Relaxed structures from a DFT study of Be on Al's site next to Ca on Al's site in AlN (P63mc)

They can include metastable forms, forms that only their symmetry keeps from distorting, and reference structures, such as a clean host or a free molecule. Many lattices were held, and may come from another functional. Learned potentials proposed many of the starting structures, and made any amorphous part.

A supercell with the defect (78 Al, 1 Be, 1 Ca and 80 N atoms, charge -1, net moment 1 μB), relaxed in HSE06:
160
Lattice="-12.4285 0 0 6.2142 -5.3817 9.9579 -1.5536 13.4542 0" pbc="T T T"
Al -10.853 4.489 0.003
Al -12.408 7.14 0.005
Al -6.231 7.16 -0.001
Al -1.479 9.778 0.019
Al -10.879 9.89 0
Al -9.363 12.565 0.006
Be -12.328 12.585 0.055
N -10.881 -0.902 1.856
N -7.772 -0.895 1.904
N -4.664 -0.901 1.906
N -9.322 1.789 1.899
N -6.213 1.792 1.899
N -3.108 1.801 1.908
N -0.003 1.802 1.906
N -10.868 4.49 1.908
N -7.767 4.482 1.902
N -4.662 4.489 1.896
N -1.554 4.487 1.898
N -9.317 7.176 1.902
N -6.219 7.169 1.903
N -3.102 7.182 1.892
N 0.007 7.168 1.906
N -10.873 9.861 1.904
N -7.771 9.867 1.899
N -4.661 9.862 1.898
N -1.549 9.864 1.9
N -1.545 -0.903 2.15
Al -10.883 0.87 2.453
Al -7.771 0.896 2.485
Al -4.655 0.893 2.485
Al -1.552 0.904 2.528
Al -9.322 3.575 2.481
Al -6.209 3.584 2.481
Al -3.107 3.59 2.489
Al 0.002 3.587 2.485
Al -10.864 6.279 2.5
Al -7.771 6.275 2.493
Al -4.655 6.28 2.477
Al -1.554 6.278 2.486
Al -9.32 8.97 2.494
Al -6.214 8.972 2.478
Al -3.109 8.978 2.492
Al 0.007 8.967 2.492
Al -10.9 11.675 2.459
Al -7.773 11.665 2.486
Al -4.662 11.658 2.526
Al -1.519 11.669 2.535
N -9.319 -1.79 4.375
N -6.217 -1.792 4.386
N -3.133 -1.814 4.429
N 0.031 -1.813 4.434
N -7.765 0.896 4.389
N -4.656 0.895 4.391
N -1.554 0.928 4.431
N 1.553 0.895 4.381
N -9.319 3.58 4.379
N -6.203 3.583 4.381
N -3.107 3.596 4.392
N 0.002 3.595 4.387
N -7.768 6.276 4.401
N -4.649 6.277 4.37
N -1.553 6.279 4.384
N 1.566 6.283 4.406
N -9.317 8.963 4.403
N -6.211 8.971 4.367
N -3.106 8.97 4.394
N 0 8.965 4.383
Al -1.553 -0.9 4.931
Al -6.195 7.184 4.943
Al -7.769 -0.903 4.973
Al -4.666 -0.9 4.989
Al 1.565 -0.895 4.986
Al -9.324 1.786 4.969
Al -6.209 1.787 4.972
Al -3.11 1.803 4.99
Al 0.007 1.799 4.982
Al -7.763 4.466 4.954
Al -4.658 4.492 4.978
Al -1.551 4.486 4.98
Al 1.558 4.477 4.969
Al -9.314 7.177 5.015
Al -3.106 7.175 4.982
Al -0.002 7.177 4.973
Al -7.754 9.868 4.974
Al -4.667 9.856 4.998
Al -1.548 9.857 4.996
Al 1.549 9.874 4.964
N -7.752 4.454 6.846
N -6.177 7.189 6.815
N -6.185 -3.582 6.859
N -3.109 -3.602 6.894
N -0.001 -3.596 6.892
N 3.091 -3.578 6.851
N -7.764 -0.904 6.879
N -4.657 -0.894 6.884
N -1.555 -0.901 6.863
N 1.558 -0.889 6.886
N -6.207 1.781 6.872
N -3.11 1.802 6.889
N 0.004 1.793 6.882
N 3.112 1.791 6.878
N -4.66 4.492 6.88
N -1.55 4.488 6.882
N 1.558 4.463 6.857
N -3.108 7.173 6.878
N -0.011 7.182 6.859
N -9.294 7.165 6.96
Al -7.675 6.251 7.371
Al -6.204 -1.796 7.476
Al -3.103 -1.802 7.461
Al -0.003 -1.792 7.456
Al 3.105 -1.792 7.474
Al -7.763 0.891 7.464
Al -4.654 0.892 7.472
Al -1.554 0.889 7.454
Al 1.555 0.901 7.469
Al -6.197 3.569 7.46
Al -3.107 3.596 7.475
Al 0 3.584 7.473
Al 3.114 3.59 7.456
Al -4.668 6.292 7.495
Al -1.558 6.284 7.477
Al 1.514 6.253 7.468
Al -6.213 8.946 7.509
Al -3.108 8.964 7.478
Al 0.005 8.968 7.472
Al 3.113 9.034 7.462
N 4.661 -4.218 9.289
N -7.308 6.112 9.255
N 1.359 6.166 9.301
N -4.675 -4.544 9.398
N -1.556 -4.482 9.373
N 1.555 -4.482 9.373
N -3.106 -1.811 9.369
N -0.003 -1.79 9.365
N -6.184 -1.748 9.373
N 3.082 -1.745 9.369
N -4.64 0.893 9.371
N -1.562 0.882 9.364
N 1.551 0.916 9.371
N 4.664 0.902 9.367
N -6.171 3.53 9.36
N -0.029 3.55 9.371
N -3.111 3.593 9.372
N 3.124 3.614 9.365
N -4.694 6.294 9.382
N -1.607 6.285 9.373
Ca 3.266 7.137 9.875
Al -6.191 -3.554 9.952
Al -3.136 -3.624 9.952
Al -0.002 -3.589 9.953
Al 3.106 -3.543 9.955
Al -1.56 -0.911 9.953
Al 1.541 -0.879 9.953
Al 4.662 -0.899 9.951
Al -3.101 1.8 9.955
Al 3.111 1.801 9.951
Al -1.562 4.492 9.954
Al 1.512 4.465 9.952
Al -0.032 7.161 9.955
